First-principles data

- Mg3PtAl3Ge2 (P-62m): HSE lowest optical phonon at the zone centre (negative if imaginary) 110.4 cm⁻¹
- ScTiNi2 (P4/mmm): PET-OMat-S (machine-learned potential) shear modulus (Hill average) 42.04 GPa, Young's modulus (Hill average) 113.1 GPa, elastic constant C11 170.0 GPa, elastic constant C12 100.7 GPa, elastic constant C13 95.82 GPa, elastic constant C33 175.7 GPa
- double perovskite Sr2AlTaO6 (Fm-3m), at 2.5 GPa: GGA-PBEsol bulk modulus 195 GPa
- CuAu2AsSe4 (I-42m): AM05 density of states within about 0.2 eV of the Fermi level 0.511 states/eV per atom
- Y3Co2Ga (P4/mmm), ε_biax = -0.75% in the (001) plane: HLE17 (remark: doubtful) net magnetic moment 0.2 μB per atom
- CsK2Cu3As2 (R-3m): GGA-PBEsol mean electron effective mass 0.30 electron masses
- SrCuSn (P6_3/mmc): GGA-PBEsol lowest optical phonon at the zone centre (negative if imaginary) 57.36 cm⁻¹, resistivity from phonons at 300 K (in the basal plane) 32.74 μΩ cm, resistivity from phonons at 300 K (along c) 222.6 μΩ cm, electron-phonon coupling constant λ 0.670, electrons' mean free path at 300 K 4.300 nm
- TaAsO5 (P4/n): r2SCAN+D3(BJ)-ATM mean electron effective mass 0.67 electron masses